At the DFT (r2SCAN) level, the Ca-Y-Ir compound CaYIr (C2/m) shows an E_form of -0.56 eV atom⁻¹.

At the hybrid DFT (HSE06) level, K3AgHg2F9 (potassium silver mercury fluoride) (P-3m1) shows a computed band gap of 0.00 eV.

According to DFT (r2SCAN), the Pd-In-Sn compound Pd2InSn2 (Pmmn) has an imaginary dielectric function ε_2 (interband only) at 3 eV of 9.8 and an imaginary dielectric function ε_2 (interband only) at 5 eV of 7.6.

At the r²SCAN+rVV10 level, Y6ScSe8 (yttrium scandium selenide) (Fm-3m) shows an elastic stiffness constant C11 of 189 GPa, an elastic stiffness constant C12 of 19.9 GPa and an elastic stiffness constant C44 of 28.2 GPa.

According to DFT (r2SCAN), Fe6RhSi (iron rhodium silicide) (P4/mmm) has a number of electrons in occupied 3d states per Fe atom of 6.7, a mean energy of the filled iron 3d states measured from the Fermi level of -2.75 eV, a number of electrons in occupied 4d states per Rh atom of 8.3, a mean energy of the filled rhodium 4d states measured from the Fermi level of -3.39 eV, a number of electrons in occupied 3p states per Si atom of 3.3 and a mean energy of the filled silicon 3p states measured from the Fermi level of -4.63 eV.

At the r²SCAN+rVV10 level, WSe2 (tungsten selenide) (P-6m2) shows a nearest-neighbour W–Se distance of 2.53 angstrom.

At the r²SCAN+rVV10 shifted to the HSE06 gap level, Nd3DyS6 (R-3) shows a long-wavelength limit of the optical refractive index n_∞ of 2.34, an electronic contribution to the dielectric constant of 5.48, a 589 nm refractive index of 2.47, a double refraction at long wavelengths of 0.035, a birefringence (λ = 589 nm) of 0.036 and an Abbe number V_d of 14.

According to DFT (r2SCAN), AgMnO8Se2 (P-1) has a Pugh's ratio B/G of 1.79, a longitudinal elastic wave velocity (v_l) of 3.71 km s⁻¹, a shear wave velocity of 2.10 km s⁻¹, an average speed of sound of 2.34 km s⁻¹, a characteristic Debye temperature Θ of 297 K and an amorphous limit of the lattice thermal conductivity of 0.80 W/mK.

At the r²SCAN+U level, CsYPuBr6 (P-31c) shows a hull distance of 6 meV atom⁻¹ and a D_calc of 3.96 g/cm³.

According to r²SCAN+rVV10, C15H17NO4 (P-1) has an electric field gradient (EFG) V_zz at nitrogen nuclei of 2.15 ×10²¹ V/m², a N quadrupolar asymmetry parameter η_Q of 0.46, a N NQCC (absolute value) of 1.06 MHz and a maximum nitrogen nuclear quadrupole resonance (NQR) frequency of 0.921 MHz.

At the DFT (r2SCAN) level, the Sr-Pd-Al compound SrPdAl (P4/nmm) shows a color coordinate L* of 87, an a* of -3, a b* coordinate in CIELAB colour space of 16 and a chroma (C*_ab) of 16.

At the DFT (r2SCAN) level, LaTa2O6 (lanthanum tantalum oxide) (C2/m) shows a color coordinate L* of 44, an a* of 5, a b* coordinate in CIELAB colour space of 0.00 and a chroma (C*_ab) of 5.

According to r²SCAN+U+rVV10, O1-NiO2 has a G-modulus of 54.5 GPa, a modulus of elasticity in tension of 135 GPa, a Poisson coefficient of 0.24, a D_calc of 5.21 g/cm³, a bulk modulus of 44.9 GPa and an elastic anisotropy index Aᵁ of 13.

At the DFT (r2SCAN) level, CeNpO2Te (I4mm) shows a hull distance of 1 meV atom⁻¹, a cohesive energy (E_coh) of 6.33 eV atom⁻¹, a D_calc of 8.40 g/cm³ and a heat of formation with spin-orbit effects included of -3.057 eV atom⁻¹.

At the DFT (r2SCAN) level, the Sc-Rh compound Sc3Rh2 (P4/mmm) (remark: metallic, and in good metals electrons carry most of the heat) shows a Pugh's ratio B/G of 2.24, a longitudinal elastic wave velocity (v_l) of 5.27 km s⁻¹, a shear wave velocity of 2.79 km s⁻¹, an average speed of sound of 3.12 km s⁻¹, a characteristic Debye temperature Θ of 353 K and an amorphous limit of the lattice thermal conductivity of 0.87 W/mK.

At the DFT (r2SCAN) level, the Li-Ca-Pd compound LiCa2Pd3 (R-3m) shows an electric field gradient (EFG) V_zz at lithium nuclei of -0.21 ×10²¹ V/m², a Li quadrupolar asymmetry parameter η_Q of 0.00, a Li NQCC (absolute value) of 0.203 MHz, a maximum lithium nuclear quadrupole resonance (NQR) frequency of 0.101 MHz, an electric field gradient (EFG) V_zz at calcium nuclei of -0.46 ×10²¹ V/m² and a Ca quadrupolar asymmetry parameter η_Q of 0.00.